HSE06 ΔSCF on r²SCAN+rVV10 geometries gives a C atom (bonded to 3 H and Al, and to Al of the surface) of intact adsorbed AlMe2Cl on AlN(0001) slab with three F adatoms per four first-layer Al atoms (adsorbate coverage of 1.00 per nm²) (remark: its lab check passed, but had no case like this; the slab has an unscreened polarization field; the slab's own field lowers the top's lines by roughly 0.55 eV against the substrate's; at best metastable, as a reacted form is lower; a bond of the surface opens) a C 1s core-level binding energy (CLBE, from the surface's pre-adsorption vacuum level, aligned to one measured peak) of 290.33 eV.
PBEsol ΔSCF on r²SCAN+rVV10 geometries predicts that a C atom (bonded to 2 H, N and C) of intact adsorbed EtNH2 on am-Al2O3 with a surface OH concentration of 7.2 per nm² (adsorbate coverage of 0.90 per nm²) (remark: one small patch, and a learned potential made the glass; the surface is metastable, as it has a lower form) has a C 1s core-level binding energy (CLBE, from the surface's pre-adsorption vacuum level, aligned to one measured peak) of 291.65 eV.
r²SCAN ΔSCF on r²SCAN+rVV10 geometries gives a C atom (in C4H10Ga; bonded to 3 H and C; 2.2 Å above the adsorbate-free surface's top heavy atom) of the adsorbed product of the step GaEt3 → GaEt2* + Et* on clean (-111)-oriented monoclinic HfO2 surface (adsorbate coverage of 0.76 per nm²) (remark: its lab check passed, but had no case like this; the product may have lower forms) a C 1s core-level binding energy (CLBE, from the surface's pre-adsorption vacuum level, aligned to one measured peak) of 289.68 eV.
HSE06 ΔSCF on r²SCAN+rVV10 geometries gives a C atom (in a molecule with no bond to the surface; bonded to 3 H and C) of intact adsorbed Si(nPr)(OMe)3 on α-cristobalite SiO2(101) with 4.9 single silanols per nm² (coverage 0.61 per nm²) (remark: its lab check passed, but had no case like this) a C 1s core-level binding energy (CLBE, from the surface's pre-adsorption vacuum level, aligned to one measured peak) of 291.08 eV.
PBEsol ΔSCF on r²SCAN+rVV10 geometries predicts that a C atom (bonded to H and 2 C, and to Si of the surface) of intact adsorbed RuCp2 on clean C54 TiSi2(001) surface (adsorbate coverage of 0.64 per nm²) (remark: its lab check passed, but had no case like this; the thin slab distorts; the surface is metastable, as it has a lower form; partly dissociated, with a bond stretched by over 18%; a bond of the surface opens) has a C 1s core-level binding energy relative to EF (calibrated against one experimental peak) of 284.30 eV.
PBEsol ΔSCF on r²SCAN+rVV10 geometries gives a C atom (in C5H7O2; bonded to H and 2 C) of reacted acetylacetone (enol) (split into C5H7O2 (on La) and H (on O)) on hydroxylated hexagonal La2O3(0001) with a surface OH concentration of 10.0 × 10¹⁴ cm⁻² (adsorbate coverage of 0.83 per nm²) (remark: its lab check passed, but had no case like this; one of several forms of this termination; the surface is metastable, as it has a lower form; other products may be lower; a little less sure, as it converged slowly) a C 1s core-level binding energy (CLBE, from the surface's pre-adsorption vacuum level, aligned to one measured peak) of 288.19 eV.
PBEsol ΔSCF on r²SCAN+rVV10 geometries gives a C atom (bonded to 3 H and C; 3.8 Å above the adsorbate-free surface's top heavy atom) of intact adsorbed AlEt3 on clean Co(0001) surface (adsorbate coverage of 1.19 per nm²) (remark: its lab check passed, but had no case like this; partly dissociated, with a bond stretched by over 18%; at best metastable, as a reacted form is lower; the hole is probably overscreened in this small cell) a C 1s core-level binding energy relative to EF (calibrated against one experimental peak) of 284.41 eV.
RPBE ΔSCF on r²SCAN+rVV10 geometries predicts that a C atom (bonded to H and 2 C, and to Rh of the surface; one of 4 alike) of intact adsorbed HfCp(NMe2)3 on clean Rh(111) surface (adsorbate coverage of 1.01 per nm²) (remark: its lab check passed, but had no case like this; partly dissociated, with a bond stretched by over 18%) has a C 1s core-level binding energy relative to EF (calibrated against one experimental peak) of 284.09 eV.
RPBE ΔSCF on r²SCAN+rVV10 geometries predicts that a C atom (bonded to O and 2 C, and to Ir of the surface; C-O 1.44 Å, C-C 1.50 to 1.51 Å, C-surface Ir 2.18 Å; one of 2 alike) of intact adsorbed Ir(acac)3 on bare Ir(111) (coverage 0.63 per nm²) (remark: its lab check passed, but had no case like this) has a C 1s core-level binding energy relative to EF (calibrated against one experimental peak) of 285.16 eV.
PBEsol ΔSCF on r²SCAN+rVV10 geometries gives a C atom (in C3H9Si; bonded to 3 H and Si; one of 3 alike) of reacted SiMe3Cl (split into C3H9FSi (with F from the slab, with no bond to the surface) and Cl (on Ga)) on GaN(10-10), with one F on each top Ga and one H on each top N (coverage 1.01 per nm²) (remark: its lab check passed, but had no case like this; other products may be lower) a C 1s core-level binding energy (CLBE, from the surface's pre-adsorption vacuum level, aligned to one measured peak) of 289.89 eV.
HSE06 ΔSCF on r²SCAN+rVV10 geometries predicts that a C atom (in C2H5Zn; bonded to 2 H, C and Zn, and to Si of the surface) of reacted ZnEt2 (split into C2H5Zn (on C and Si) and C2H5 (on Si)) on 4H-SiC slab with a bare (11-20) face (adsorbate coverage of 0.93 per nm²) (remark: its lab check passed, but had no case like this; other products may be lower) has a C 1s core-level binding energy (CLBE, from the surface's pre-adsorption vacuum level, aligned to one measured peak) of 290.01 eV and a ΔEB(C 1s) relative to the substrate line of 2.11 eV.
r²SCAN ΔSCF on r²SCAN+rVV10 geometries predicts that a C atom (bonded to 3 H and C; one of 4 alike) of intact adsorbed SiH3(NiPr2) on clean W(110) surface (adsorbate coverage of 0.88 per nm²) (remark: its lab check passed, but had no case like this; partly dissociated, with a bond stretched by over 18%; at best metastable, as a reacted form is lower; the hole is probably overscreened in this small cell) has a C 1s core-level binding energy relative to EF (calibrated against one experimental peak) of 284.98 eV.